First-principles data

BiCsO3 (Pm-3m), [001] axis strained uniaxially by -2.4% | GGA-PBEsol (remark: doubtful) | density of states within about 0.2 eV of the Fermi level: 0.594 states/eV per atom